Computed values

## zinc monoxide, Sc incorporated on the Zn sublattice
hybrid DFT (HSE06) results
shortest Sc–O bond length, q = +1: 1.98 angstrom
displacement of Sc from the lattice site in charge state +1: 0.03 angstrom

## ceria (ceric oxide) [Fm-3m], Sc incorporated on the Ce sublattice
hybrid DFT (HSE06) results
shortest Sc–O bond length, q = +2: 2.05 angstrom
displacement of Sc from the lattice site in charge state +2: 0.42 angstrom
shortest Sc–O bond length, q = +1: 2.08 angstrom
displacement of Sc from the lattice site in charge state +1: 0.39 angstrom
shortest Sc–O bond length, q = -1: 2.30 angstrom
displacement of Sc from the lattice site in charge state -1: 0.02 angstrom

## β-Ga2O3 [C2/m], Sc on Ga's site, on the 4i site with 6 O neighbours at a mean 2.00 Å
hybrid DFT (HSE06) results
remark: this charge state isn't settled
shortest Sc–O bond length, q = +1: 2.01 angstrom
displacement of Sc from the lattice site in charge state +1: 0.08 angstrom
shortest Sc–O bond length, q = 0: 2.01 angstrom
displacement of Sc from the lattice site in charge state 0: 0.05 angstrom

## α-tellurium(IV) oxide [P41212], Sc incorporated on the Te sublattice
hybrid DFT (HSE06) results
remark: this charge state isn't settled
shortest Sc–O bond length, q = +3: 2.07 angstrom
displacement of Sc from the lattice site in charge state +3: 1.24 angstrom
shortest Sc–O bond length, q = +2: 2.07 angstrom
displacement of Sc from the lattice site in charge state +2: 0.75 angstrom
shortest Sc–O bond length, q = -1: 1.92 angstrom
displacement of Sc from the lattice site in charge state -1: 0.10 angstrom